Within r²SCAN shifted to the HSE06 gap with spin–orbit coupling, BrI2PbTl in Cmcm, No. 63 is found to have a computed onset above band gap of 0.18 eV, an onset of direct absorption at 10 per μm of 2.78 eV, a direct absorption at 589 nm of 0.00 per μm and an efficiency of an ideal solar cell 0.5 μm thick by direct absorption of 15.9 %.

Within r2SCAN, N2Na4O2W in P-1, No. 2 is found to have an electron mass (at 13° from [1−10]) of 0.57 m_e, an electron mass (at 12° from [110]) of 0.63 m_e and an electron mass (at 4° from the normal to the ab plane) of 0.98 m_e.

Ca2In4Sn3 in C2/m was studied in r2SCAN, where its reflectance (450 nm) equals 75 %, its reflectance (550 nm) equals 76 %, its reflectance (633 nm) equals 76 % and its reflectance (650 nm) equals 77 %.

Within r²SCAN shifted to the HSE06 gap, B4CuLi6O10 in P-1, No. 2 is found to have an onset of direct absorption at 1 per μm of 5.30 eV, a computed onset above band gap of 1.33 eV, an onset of direct absorption at 10 per μm of 5.74 eV, a direct absorption at 589 nm of 0.00 per μm and an efficiency of an ideal solar cell 0.5 μm thick by direct absorption of 0.0 %.

Within r2SCAN, Al4La2Pd3Sc in P-4m2, No. 115 is found to have a formation energy of -0.73 eV/atom.

Within r2SCAN, CrHS2 in Pnma, No. 62 is found to have a field gradient Vzz (Cr) of -0.56 ×10²¹ V/m², a field gradient's asymmetry (Cr) of 0.95, a quadrupole coupling size (Cr) of 2.04 MHz, a highest NQR line (Cr) of 1.16 MHz, a field gradient Vzz (H) of 1.71 ×10²¹ V/m² and a field gradient's asymmetry (H) of 0.04.

Within r2SCAN, HfMn2Se4 in P4122, No. 91 is found to have an electron mass (in the ab plane) of 0.40 m_e and an electron mass (along c) of 0.36 m_e.

HgCdTe2 in I-42d was studied in GW (G₀W₀@r²SCAN), where its computed least direct gap equals 0.73 eV, its quasiparticle weight at valence top equals 0.72, its quasiparticle weight at conduction bottom equals 0.75, its computed band gap with spin-orbit coupling equals 0.48 eV and its computed least direct gap with spin-orbit coupling equals 0.48 eV.

BaLiLuS3 in Cmcm, No. 63 was studied in r2SCAN, where its electrons per atom (filled shells, Ba 5p) equals 6.0, its band centre from the valence band top (filled shells, Ba 5p) equals -12.10 eV, its electrons per atom (filled shells, Lu 5d) equals 1.9, its electrons per atom (filled shells, Lu 4f) equals 14, its band centre from the valence band top (filled shells, Lu 4f) equals -3.71 eV and its electrons per atom (filled shells, S 3p) equals 5.1.

MoO6TaZn2 in P21/m, No. 11 was studied in r²SCAN+U, where its elastic constant (C44) equals 76.0 GPa, its elastic constant (C55) equals 109 GPa, its elastic constant (C66) equals 56.2 GPa, its elastic constant (C15) equals -15.0 GPa, its elastic constant (C25) equals -7.8 GPa and its elastic constant (C35) equals 15.9 GPa.

Within r2SCAN, Y3Ru3Zn8 in Immm is found to have an elastic constant (C44) of 42.6 GPa, an elastic constant (C55) of 52.4 GPa and an elastic constant (C66) of 61.6 GPa.

Sr2Zn2As3 in C2/m was studied in r2SCAN, where its gap slope with pressure equals 17.4 meV/GPa, its computed gap slope with log volume equals -0.95 eV, its computed least direct gap slope with log volume equals -0.88 eV and its hydrostatic bulk modulus equals 54.5 GPa.

Within r²SCAN+U, Tl2UI4F2 in C2/m is found to have a formation energy of -1.71 eV/atom.

pyrochlore Er2Mn2O7 was studied in r²SCAN+U, where its bulk modulus equals 215 GPa.

Within r2SCAN, InPd5Sc6 in Immm, No. 71 is found to have a unscreened plasma energy of free electrons of 4.71 eV, a least unscreened plasma energy over polarisations of 4.12 eV, a lowest plasmon of 11.88 eV, a plasmonic quality −ε1/ε2 at 633 nm of 0.49, a sunlight absorbed by an opaque piece of 40 % and a daylight through a 10 nm film of 55 %.

Ca3MgSi2O8 (tricalcium magnesium disilicate) in P21/c, No. 14 was studied in r2SCAN, where its nearest neighbours (Si–O) equals 1.61 Å, its nearest neighbours (Mg–O) equals 2.00 Å and its nearest neighbours (Ca–O) equals 2.22 Å.